Simulation summary

cubic SrBa (Fd-3m, no. 227) / r²SCAN / DOS within ~0.2 eV of EF: 1.519 states/eV per atom / mean Fermi velocity ⟨vF⟩: 2.388 10⁵ m/s
tetragonal GaInSc6 (P4/mmm, no. 123), substitutional Nb impurity at the Sc site (Nb(Sc)) (next to 4 In and 8 Sc), 1 in 24 / HSE / ΔE_sub: 0.5 eV